First-principles data

intermetallic Ir<sub>4</sub>Pt<sub>5</sub> (space group I4/mmm, tetragonal), neutral Pt vacancy (next to 4 Ir and 8 Pt), Ir-rich case, periodic cell with 27 atoms by r²SCAN+D3(BJ) -> formation energy 1.18 eV
TiNbCSn (space group P-3m1), neutral C vacancy (next to 6 Nb), 32-atom cell, from the pure elements by DFT (PBEsol) -> formation energy 2.16 eV